First-principles data

According to DFT (r2SCAN), ScAgF4(110) (space group #14) (t_film = 9.7 Å) has an average nearest-neighbor distance ⟨dNN⟩ of 2.058 Å, a slab thickness between the outermost nuclei of 8.695 Å and a minimum atomic pair distance r_min of 1.958 Å. At the DFT (LDA) level, a Co substitutional on Ga (site 2 of 2) in monoclinic gallium(III) selenide (1 out of 12) (remark: doubtful: it includes the strain energy of another functional's geometry) shows a substitution energy E_sub of 2.42 eV. At the DFT (r2SCAN) level, NaIrS2(10-10) (space group #164) (t_film = 15.7 Å) shows a CBM depth below vacuum of 4.18 eV. At the DFT (LDA) level, VGeO4 (space group I41md) shows a magnetization M of 0.17 μB per atom. According to DFT (r2SCAN), Mn2Fe2NiPd2 (space group #107) has an electronic DOS in a window of about ±0.4 eV centered on the Fermi energy of 0.789 states/eV per atom, a spin polarization near EF of -14.35 %, a maximum zone-centre phonon frequency ω_max of the modelled cell of 288.1 cm-1 and a maximum local spin moment of 3.692 Bohr magnetons. According to PBEsol+DMFT, Pt4NiAg (space group #123) has a largest local d moment surviving at long times in the paramagnet of 0.391 Bohr magnetons, a maximum short-time (τ = 0) d-shell moment of 1.078 Bohr magnetons and a quasiparticle mass enhancement of 1.308. According to MACE-MPA-0 (machine-learned potential), Cu4Zn2Si2TeSe7 (space group #9) (middle dopant–dopant configuration) has a pair interaction energy (negative = attractive) of -0.049 eV. According to DFT-PBEsol, La8As3NS3 (space group #166) has an atomic volume of 27.3 Å³ per atom. According to DFT-PBEsol, Al substituting for Co (site 3 of 4) in CoFe (space group P4mm) (1 in 16) has a cell parameter a of 2.802 Å, a c lattice constant of 11.23 Å, a doped-site bond distance d_avg, averaged over the 8 nearest neighbours of 2.474 Å and a volumetric strain based on volume per atom of 0.429 %. At the HISS level, HfTiSi2O8(001) (space group #71) (t_film = 9.6 Å) shows a calculated lowest direct band-gap energy E_dir of 3.278 eV. According to AM05, a neutral N interstitial defect in V2Pd (space group #227) (24-atom simulation cell) has an electronic DOS in a window of about ±0.4 eV centered on the Fermi energy of 0.945 states/eV per atom. According to hybrid DFT (HSE06), the (100) surface of BaGaAlTe4 (space group P4/nbm) (16.8 Å film) has a CBM depth below vacuum of 3.88 eV. At the DFT-PBEsol level, Y2ScAlO6 (space group #14) shows a CBM effective mass of 1.26 mₑ. At the DFT-PBEsol level, a Sn substitutional on Sb in Sc2Ti2BiSb (space group #107) (1 out of 5) shows an electronic DOS in a window of about ±0.4 eV centered on the Fermi energy of 1.137 states/eV per atom. At the TASK level, Rb2PdN2O4Cl2(100) (space group #64) (t_film = 7.6 Å) shows a calculated VBM–CBM gap of 2.51 eV. According to DFT (r2SCAN), a Zn substitutional on In in Ti3Cu4In (space group #123) (1 out of 4) has a substitution energy E_sub of -0.05 eV.